SrLa4Y5 (space group P-6m2) was studied in DFT (PBE), where its net magnetic moment μ equals 0.00 Bohr magnetons per atom. Within r2SCAN meta-GGA, K2SrBr4 (space group I-42d, no. 122) is found to have a net magnetic moment μ of 0.00 Bohr magnetons per atom.